[GFN1-xTB (tight binding)] cubic Ti4C3N (#221), (001) plane strained biaxially by +0.8%: energy relative to the unstrained structure = 2.046 meV/atom, avg. in-plane stress (+ = tension) = 3.721 GPa
[PET-OMat-S (machine-learned potential)] orthorhombic manganese(II) telluride (#36), ε = +1.5% along [010], all other strain components zero (remark: doubtful): energy relative to the unstrained structure = 1.197 meV/atom, σ (uniaxial, tension positive) = 0.743 GPa
[PET-MAD-S 1.6 (machine-learned potential)] trigonal HgZnSSe (#156), +1.6% biaxial strain in (0001), no Poisson relaxation: energy relative to the unstrained structure = 4.514 meV/atom, avg. in-plane stress (+ = tension) = 1.820 GPa
[PET-OMAD-S+D3(BJ) (machine-learned potential)] trigonal WMo3S4Se4 (#156), +1.8% [11-20]/[1-100] shear strain: energy relative to the unstrained structure = 1.400 meV/atom, shear stress τ = 1.440 GPa
[PBEsol] corundum-type indium(III) oxide (#167), (11-20) plane strained biaxially by -1%: energy relative to the unstrained structure = 2.130 meV/atom, avg. in-plane stress (+ = tension) = -2.426 GPa
[PBE] tetragonal scheelite NaO4I, (001) plane strained biaxially by -3%: energy relative to the unstrained structure = 5.214 meV/atom, avg. in-plane stress (+ = tension) = -1.787 GPa
[GFN1-xTB (tight binding)] tetragonal InGa2P3 (#119), uniaxial strain ε = -2.4% along [100]: energy relative to the unstrained structure = 4.212 meV/atom, σ (uniaxial, tension positive) = -2.431 GPa
[GFN1-xTB (tight binding)] rhombohedral SiGe (#166), (11-20) plane strained biaxially by -1.5%: energy relative to the unstrained structure = 4.932 meV/atom, avg. in-plane stress (+ = tension) = -2.283 GPa
[Stillinger-Weber (force field)] CdZn5S5Se (P3m1), +2% biaxial strain in the (11-20) plane, other dimensions held: energy relative to the unstrained structure = 8.996 meV/atom, avg. in-plane stress (+ = tension) = 3.233 GPa
[PET-OMAD-S (machine-learned potential)] rutile GeO2 (P42/mnm), +1.2% biaxial strain in the (001) plane: energy relative to the unstrained structure = 2.908 meV/atom, avg. in-plane stress (+ = tension) = 4.002 GPa
[SevenNet-0 (machine-learned potential)] trigonal MoWAl2N4 (#156), ε = +1.5% along [0001], all other strain components zero: energy relative to the unstrained structure = 3.001 meV/atom, σ (uniaxial, tension positive) = 5.499 GPa
[PET-MAD-S 1.6 (machine-learned potential)] dolomite-type SrB2SnO6 (#148), (0001) plane strained biaxially by +3%: energy relative to the unstrained structure = 15.15 meV/atom, avg. in-plane stress (+ = tension) = 6.861 GPa
[PET-OMat-S (machine-learned potential)] Pt2Pd3RuSi3 (Pm), -2.25% uniaxial strain along [100]: energy relative to the unstrained structure = 3.250 meV/atom, σ (uniaxial, tension positive) = -3.091 GPa
[SevenNet-0 (machine-learned potential)] Cu2Sb2Se5, nanosheet, in-plane strain: -1%, biaxial: energy relative to the unstrained structure = 1.060 meV/atom, mean normal membrane stress (tension positive) = -1.188 N/m
[CHGNet 0.3.0 (machine-learned potential)] ZrO2 (P42/nmc), +1.2% biaxial strain in the (001) plane: energy relative to the unstrained structure = 4.650 meV/atom, avg. in-plane stress (+ = tension) = 5.335 GPa
[SevenNet-0 (machine-learned potential)] monoclinic Pt4Ni4GeSi7 (#6), -3.6% biaxial strain in (001), no Poisson relaxation: energy relative to the unstrained structure = 42.43 meV/atom, avg. in-plane stress (+ = tension) = -14.62 GPa
[PBEsol] alpha-aluminium phosphate, uniaxial strain ε = -1.5% along [11-20]: energy relative to the unstrained structure = 0.685 meV/atom, σ (uniaxial, tension positive) = -0.765 GPa
[GFN1-xTB (tight binding)] monoclinic Si3C2Ge (#8), (001) plane strained biaxially by +0.75%: energy relative to the unstrained structure = 1.293 meV/atom, avg. in-plane stress (+ = tension) = 1.911 GPa
[PBEsol] tetragonal In2PAs (#115), +2.25% biaxial strain in (001), no Poisson relaxation: energy relative to the unstrained structure = 9.521 meV/atom, avg. in-plane stress (+ = tension) = 2.712 GPa
[MACE-MPA-0 (machine-learned potential)] monoclinic MoIrGe2 (#4), (001) plane strained biaxially by -0.8%: energy relative to the unstrained structure = 1.127 meV/atom, avg. in-plane stress (+ = tension) = -1.482 GPa
[PET-OMat-S (machine-learned potential)] chalcopyrite copper gallium selenide, (001) plane strained biaxially by -0.75%: energy relative to the unstrained structure = 0.598 meV/atom, avg. in-plane stress (+ = tension) = -0.568 GPa
[PET-MAD-S 1.6 (machine-learned potential)] CoZnAsBr (R3m), -1.2% biaxial strain in the (0001) plane: energy relative to the unstrained structure = 1.533 meV/atom, avg. in-plane stress (+ = tension) = -1.005 GPa
[Stillinger-Weber (force field)] HgZnTe2 (P3m1), +1.5% uniaxial strain along [0001]: energy relative to the unstrained structure = 1.099 meV/atom, σ (uniaxial, tension positive) = 0.769 GPa
[MACE-MPA-0 (machine-learned potential)] MnP-type iron arsenide (#62), +2.4% biaxial strain in (010), no Poisson relaxation: energy relative to the unstrained structure = 10.97 meV/atom, avg. in-plane stress (+ = tension) = 5.234 GPa
[r2SCAN] Ga2AlAs3 (Imm2), +1.5% biaxial strain in the (001) plane, other dimensions held: energy relative to the unstrained structure = 5.221 meV/atom, avg. in-plane stress (+ = tension) = 2.368 GPa
[PBE+D3(BJ)] orthorhombic VW2NbS8 (#25), (010) plane strained biaxially by -0.75%: energy relative to the unstrained structure = 1.715 meV/atom, avg. in-plane stress (+ = tension) = -1.981 GPa
[HSE06] Pb4S3Se (R-3m), -1.5% biaxial strain in the (0001) plane (remark: doubtful: it includes the strain energy of another functional's geometry): energy relative to the unstrained structure = 8.078 meV/atom
[r2SCAN] orthorhombic Pb3CdTe4 (#74), (100) plane strained biaxially by -1.6%: energy relative to the unstrained structure = 7.031 meV/atom, avg. in-plane stress (+ = tension) = -2.128 GPa
[PBE] Y6AlC2Pb (P4/mmm), -1% biaxial strain in the (001) plane (remark: doubtful: it includes the strain energy of another functional's geometry): energy relative to the unstrained structure = 15.48 meV/atom
[MACE-MPA-0+D3(BJ) (machine-learned potential)] orthorhombic PZT 50/50 (#25), +4.5% [001]/[100] shear strain: energy relative to the unstrained structure = 1.643 meV/atom, shear stress τ = 1.546 GPa
[LDA] BiNbBr8 (C2/m), +1.5% biaxial strain in the (001) plane, other dimensions held: energy relative to the unstrained structure = 2.639 meV/atom, avg. in-plane stress (+ = tension) = 0.948 GPa
[PET-MAD-S 1.6 (machine-learned potential)] Ge5Si (P3m1), +2% biaxial strain in the (0001) plane: energy relative to the unstrained structure = 7.865 meV/atom, avg. in-plane stress (+ = tension) = 2.745 GPa